First-principles data

crystal	space group	system	method	result
NbMoSSe3	P3m1	Br_Se (site 1 of 3), site fraction 1/12	PBE+D3(BJ)	ΔE_sub 0.2 eV
HfSeTe	-	sheet	DFT-r2SCAN	D(E) averaged from about 0.4 eV below to about 0.4 eV above EF 0.154 states/eV per atom